DFT results

crystal  system  functional  remark  Bader charge of the attacked Ti [e]  Bader charge of the leaving O [e]
a-TiO₂  reaction Ti-O + HF → Ti-F + H-O of one molecule with one Ti-O bond, in the pristine host without the molecule, for one 2.17 Å bond chosen as representative, with 6 O around the target Ti and 3 Ti around the leaving O, at 102° and 112° to the bond  r²SCAN+rVV10  a learned potential made the glass  2.33  -1.22